When iron platinum in Pmma is calculated with r2SCAN, the reflectance at a wavelength of 450 nm is 58 %, the reflectance at a wavelength of 550 nm is 61 %, the reflectance at a wavelength of 633 nm is 58 % and the reflectance at a wavelength of 650 nm is 58 %.

When CaPu(BO$_3$)$_2$ in R$\bar{3}$ is calculated with r2SCAN+U, the magnitude of the Pu spin magnetic moment with spin-orbit coupling is 3.44 μ_B and the total spin mag. moment incl. SO coupling is 3.85 μB per formula unit.